Calculated properties

3C-silicon carbide, neutral Si vacancy defect, simulation box of 32 atoms
functional: DFT (PBE)
average outward movement of the atoms coordinating the defect site: 0.174 Å
maximum change in position of a host atom: 0.174 Å

Al₄GaN₅ (R3m), neutral Ga antisite on the Al site (site 2 of 4), simulation box of 40 atoms
functional: DFT (PBEsol)
average outward movement of the atoms coordinating the defect site: 0.045 Å
maximum change in position of a host atom: 0.054 Å

SnSi₅Ge₆ (Pm), neutral Ge antisite on the Si site (site 4 of 5), simulation box of 24 atoms
functional: DFT (PBE)
average outward movement of the atoms coordinating the defect site: 0.040 Å
maximum change in position of a host atom: 0.045 Å

Al₃GaO₆ (R3̄), neutral Al vacancy defect (site 1 of 2), simulation box of 40 atoms
functional: DFT (PBE)
average outward movement of the atoms coordinating the defect site: 0.121 Å
maximum change in position of a host atom: 0.316 Å

Ge₃Si (R3̄m), neutral Si vacancy defect, simulation box of 72 atoms
functional: DFT (PBE)
average outward movement of the atoms coordinating the defect site: -0.231 Å
maximum change in position of a host atom: 0.389 Å

ScAl₂InO₆ (R3), neutral In antisite on the Sc site, simulation box of 40 atoms
functional: r2SCAN meta-GGA
average outward movement of the atoms coordinating the defect site: 0.037 Å
maximum change in position of a host atom: 0.040 Å

Sr₂TiO₄ (strontium orthotitanate) (Fmmm), neutral Sr vacancy defect, (110) biaxial strain ε = -2% (indexed on the ordered crystal's axes), 35 atoms per cell
functional: DFT (PBE)
average outward movement of the atoms coordinating the defect site: 0.124 Å
maximum change in position of a host atom: 0.241 Å

Ti₂CuAl (Pmmm), neutral Cu antisite on the Al site, simulation box of 32 atoms
functional: DFT (PBEsol)
average outward movement of the atoms coordinating the defect site: -0.021 Å
maximum change in position of a host atom: 0.034 Å

ThCu₂ (P6/mmm), neutral Th vacancy defect, simulation box of 36 atoms
functional: r2SCAN meta-GGA
average outward movement of the atoms coordinating the defect site: -0.042 Å
maximum change in position of a host atom: 0.132 Å

Ga₂NP (P3m1), neutral N antisite on the P site (site 2 of 3), simulation box of 36 atoms
functional: DFT (PBEsol)
average outward movement of the atoms coordinating the defect site: -0.295 Å
maximum change in position of a host atom: 0.380 Å

Si₄CGe₃ (R3m), neutral Ge antisite on the Si site (site 3 of 4), simulation box of 32 atoms
functional: r2SCAN meta-GGA
average outward movement of the atoms coordinating the defect site: 0.051 Å
maximum change in position of a host atom: 0.054 Å

Mn5O8 (C2/m), neutral O vacancy (site 2 of 3), 26-atom cell
functional: DFT (PBE)
average outward movement of the atoms coordinating the defect site: 0.058 Å
maximum change in position of a host atom: 0.176 Å

Pt₅InPb (P4/mmm), neutral Pb vacancy defect, simulation box of 28 atoms
functional: DFT (PBE)
average outward movement of the atoms coordinating the defect site: -0.046 Å
maximum change in position of a host atom: 0.057 Å

WMoTe₄ (P6̄m2), neutral Te antisite on the W site, simulation box of 24 atoms
functional: PBE+D3(BJ)
average outward movement of the atoms coordinating the defect site: 0.247 Å
maximum change in position of a host atom: 0.572 Å

BaTaAu4Al4 (P4mm), neutral Au-on-Al antisite (site 2 of 3), 30-atom cell
functional: DFT (PBE)
average outward movement of the atoms coordinating the defect site: 0.100 Å
maximum change in position of a host atom: 0.472 Å

Mn2NiO3 (P-3m1), neutral Mn vacancy, 48-atom cell
functional: DFT (PBE)
average outward movement of the atoms coordinating the defect site: 0.136 Å
maximum change in position of a host atom: 0.356 Å